DFT results

Mo(110) under a methylated silica monolayer that faces it with 2 metal-bound oxygens and 2 hydroxyl groups per Si8O12 cell, a model of a low-k dielectric by RPBE+D4 (remark: not checked against measurements; an idealized interface; its dispersion energy is unsure) → energy gained as the hydroxylated monolayer bonds to the metal and releases H2 (positive if favorable) 0.801 J/m²